## tungsten molybdenum oxide (WMoO$_{4}$) (Cmmm, no. 65)
r²SCAN+U results
bulk modulus: 234 GPa

## Sr2Bi (I4/mmm)
r2SCAN results
bulk modulus: 27 GPa

## Ba4Ir6O19 (I23)
r2SCAN results
bulk modulus: 121 GPa

## TiZn$_{4}$ intermetallic (Imma, no. 74)
PBEsol results
bulk modulus: 110 GPa

## C$_{6}$H$_{4}$SBr$_{2}$ (P2$_{1}$/c, no. 14)
r²SCAN+rVV10 results
bulk modulus: 11 GPa

## Y$_{4}$CSe$_{3}$ (I4/mmm, no. 139)
r2SCAN results
bulk modulus: 86 GPa

## Cr$_{7}$Ho$_{8}$SbO$_{32}$ (I222, no. 23)
r²SCAN+U results
bulk modulus: 144 GPa

## rocksaline WMgN$_{2}$
r2SCAN results
bulk modulus: 279 GPa